Compound  Space group  Case  Method  Remark  Result
silicon  -  (Ga_Si–B_Si) defect complex, charge -1, spin 1/2, about C3v symmetry, nucleus: Si with 4 Si at 2.36 to 2.37 Å, 5.77 Å from the atom with the most spin, mean of 3 alike  r2SCAN on HSE06 geometries  probably depends on the cell's size  atomic spin population (Voronoi partitioning) 0.009 electrons
monoclinic hafnium oxide  P2_1/c  Ti_Hf, charge -2, spin 1, about C1 symmetry, nucleus: Hf with 7 O at 2.06 to 2.25 Å, 4.02 Å from the atom with the most spin  PBEsol on HSE06 geometries  -  atomic spin population (Voronoi partitioning) 0.008 electrons
disilicon dinitride oxide  Cmc2_1  (V_Si–V_O) defect complex, charge 0, spin 1, about C1 symmetry, nucleus: Si with 1 O at 1.64 Å and 3 N at 1.71 to 1.74 Å, 4.55 Å from the atom with the most spin  HSE06  the ground state is unsure  atomic spin population (Voronoi partitioning) 0.014 electrons; spin-up minus spin-down s occupation in the atom's PAW sphere -0.002 electrons; net p-electron spin within the atom's projector augmented-wave sphere -0.003 electrons; d-orbital spin population in the atom's PAW sphere 0.010 electrons
zinc-blende InP  F-43m  vacancy of In, charge 0, spin 1/2, about Cs symmetry, nucleus: In with 4 P at 2.55 to 2.56 Å, 4.33 Å from the atom with the most spin  DD-PBE0 on HSE06 geometries  a lower, rearranged state exists; the state is in doubt  atomic spin population (Voronoi partitioning) 0.017 electrons
4H-silicon carbide  P6_3mc  (V_Si–F_C) defect complex, 4H polytype, charge 0, spin 1/2, on the hexagonal site of C and the quasi-cubic site of Si, about C1 symmetry, nucleus: C with 3 Si at 1.83 Å, with the most spin  r2SCAN on HSE06 geometries  -  atomic spin population (Voronoi partitioning) 0.597 electrons
gallium nitride  -  Ga_N, charge +3, spin 1/2, about Cs symmetry, nucleus: Ga with 4 N at 1.92 to 1.96 Å, 4.63 Å from the atom with the most spin, mean of 2 alike  PBEsol on HSE06 geometries  this charge is never the stable one  atomic spin population (Voronoi partitioning) 0.009 electrons
diamond-cubic Ge  Fd-3m  interstitial Ge, at the measured lattice, charge +1, spin 1/2, about Cs symmetry, nucleus: Ge with 5 Ge at 2.41 to 2.82 Å, 5.13 Å from the atom with the most spin  PBEsol on HSE06 geometries  this charge is never the stable one  atomic spin population (Voronoi partitioning) 0.041 electrons
beta-silicon nitride  -  Pt_Si, charge +1, spin 1/2, about Cs symmetry, nucleus: Si with 4 N at 1.72 to 1.75 Å, 2.98 Å from the atom with the most spin, mean of 2 alike  HSE06  -  atomic spin population (Voronoi partitioning) 0.003 electrons; spin-up minus spin-down s occupation in the atom's PAW sphere 0.001 electrons; d-orbital spin population in the atom's PAW sphere 0.001 electrons
zinc blende Si0.5Ge0.5  -  C_i, an ordered alloy, charge -1, spin 1/2, about Cs symmetry, nucleus: Si with 1 C at 1.78 Å and 3 Ge at 2.37 to 2.49 Å, 3.07 Å from the atom with the most spin  HSE06  -  atomic spin population (Voronoi partitioning) 0.016 electrons; spin-up minus spin-down s occupation in the atom's PAW sphere 0.008 electrons; net p-electron spin within the atom's projector augmented-wave sphere 0.003 electrons; d-orbital spin population in the atom's PAW sphere 0.002 electrons
alpha-quartz silica  P3_221  C_O, charge +1, spin 1/2, about C1 symmetry, nucleus: Si with 3 O at 1.58 to 1.86 Å and 1 C at 1.84 Å, part of the defect, 1.84 Å from the atom with the most spin  r2SCAN on HSE06 geometries  this charge is never the stable one  atomic spin population (Voronoi partitioning) 0.016 electrons
baddeleyite (zirconia)  -  (V_O–Cl_O) defect complex, charge -2, spin 1/2, on the O site with 4 Zr at a mean 2.21 Å and the O site with 3 Zr at a mean 2.09 Å, about C1 symmetry, nucleus: Zr with 6 O at 2.10 to 2.30 Å, with the most spin  HSE06  -  atomic spin population (Voronoi partitioning) 0.234 electrons; spin-up minus spin-down s occupation in the atom's PAW sphere 0.014 electrons; net p-electron spin within the atom's projector augmented-wave sphere 0.001 electrons; d-orbital spin population in the atom's PAW sphere 0.142 electrons; f-orbital spin population in the atom's PAW sphere 0.001 electrons
C  Fd-3m  Al on C's site, charge +1, spin 1, about C3v symmetry, nucleus: C with 3 C at 1.49 to 1.50 Å and 1 Al at 1.81 Å, with the most spin, mean of 3 alike  r2SCAN on HSE06 geometries  probably depends on the cell's size  atomic spin population (Voronoi partitioning) 0.192 electrons